DFT results

## As4 Ca2 Fe3 Ni1 (No. 72)
r2SCAN results
total magnetic moment per atom: 0.00 μB/atom

## Al1 Be1 F5 (No. 85)
r2SCAN results
total magnetic moment per atom: 0.00 μB/atom

## Be1 Cd1 Rh3 (No. 221)
r2SCAN results
total magnetic moment per atom: 0.00 μB/atom

## Ag1 F6 Pd1 (No. 2)
PBE results
total magnetic moment per atom: 0.12 μB/atom

## As1 Cs2 K1 (No. 216)
r2SCAN+rVV10 results
total magnetic moment per atom: 0.00 μB/atom

## Ge2 Li1 Mn1 O6 (No. 15)
r2SCAN results
remark: the magnetic order is undecided
total magnetic moment per atom: 0.40 μB/atom

## BaB2O3F2 (C2)
HSE06 results
total magnetic moment per atom: 0.00 μB/atom

## F6 Fe1 Li1 Mn1 (No. 150)
r2SCAN+U results
total magnetic moment per atom: 0.00 μB/atom

## Fe3 O8 W3 (No. 5)
r2SCAN+U results
remark: the magnetic order is undecided
total magnetic moment per atom: 0.00 μB/atom

## Al1 F6 Tl1 (No. 74)
r2SCAN results
total magnetic moment per atom: 0.00 μB/atom

## CePt3Si (P4mm)
r2SCAN results
total magnetic moment per atom: 0.21 μB/atom

## Au6 In1 Sm1 (No. 225)
r2SCAN results
remark: 4f moments left out
total magnetic moment per atom: 0.00 μB/atom